Simulation summary

pyrochlore sodium metaantimonate was studied in r2SCAN + SOC, where its valence-band spin-splitting energy equals 0.00 meV, its spin-splitting parameter α of the valence band equals 0.00 eV Å, its energy separation of the spin-split conduction bands equals 0.00 meV and its conduction band spin splitting parameter α_c equals 0.00 eV Å.
Within r²SCAN, the potassium copper iron selenide KCuFeSe₂ (space group I4̄m2) is found to have an average volume per atom of 22 A^3/atom.